At the DFT-PBEsol level, Ba₂Mo₂CO₅ (P4/mmm, No. 123) (remark: without LO-TO splitting) shows a top optical phonon of 745 cm-1.